First-principles data

diffusion of Pd along the Cu(111)–Ru(0001) coincidence boundary, matched at 13:12 surface cells, rotated by 16.1°, Ru strained by -2.7% and -2.7%
functional: RPBE
remark: the same calculation in r2SCAN missed its lab check; an idealized interface
substitutional Pd energy relative to the most stable Pd site there: 0.00 eV
energy of the Pd–vacancy complex on Cu sites above the most stable Pd configuration there: 0.78 eV

palladium diffusion along the Σ5 (210)[001] symmetric tilt grain boundary in fcc rhodium
functional: RPBE
remark: the same calculation in r2SCAN missed its lab check
substitutional Pd energy relative to the most stable Pd site there: 0.00 eV
energy of the Pd–vacancy complex on Rh sites above the most stable Pd configuration there: 1.07 eV
E(Pd interstitial or interstitialcy) − E(most stable Pd state there): 1.03 eV